First-principles data

| formula | symmetry | system | functional | remark | result |
|---|---|---|---|---|---|
| Al1 Cd1 In1 O4 | Imma | point defect Cu_Cd, 1 in every 4 substituted | SevenNet-0 (machine-learned potential) | - | substitution energy 1.56 eV |
| Al3 As1 In1 P1 Sb2 | Pmm2 | point defect Te_As, 1 in every 4 substituted | r²SCAN | - | substitution energy 1.05 eV |
| As2 Sb2 Se3 Te3 | Cm | point defect V_Te[0] (site 2 of 3), 30-atom host supercell | PBE+D3(BJ) | - | mean outward shift of the defect site's first shell of neighbours -0.211 Å; largest shift of a host atom 0.314 Å |
| Ge6 S5 Se7 | P1 | - | LDA | doubtful | hole mass (harmonic mean over directions) 2.521 m_e |
| zirconium nitride fluoride (ZrNF) | P2_1/c | (001) face, 10.6-Å-thick slab | GGA-PBEsol | - | calculated band gap 1.57 eV |
| Hf1 S1 Se1 | P3m1 | point defect Bi_Hf (site 4 of 5), 1 in every 15 substituted | optB88-vdW | doubtful: it includes the strain energy of another functional's geometry | substitution energy 4.29 eV |
| C4 Mo1 Zr3 | R-3m | point defect Mo_Zr[0] (site 1 of 2), 32-atom host supercell | r²SCAN | - | density of states within about 0.4 eV of the Fermi level 0.257 states/eV per atom |
| Ag1 Co1 Ir1(100) | Imm2 | 6.7-Å-thick slab | GGA-PBEsol | - | mean distance to the nearest neighbour 2.495 Å; distance between the film's outermost nuclei 5.718 Å; shortest distance between two atoms 2.369 Å |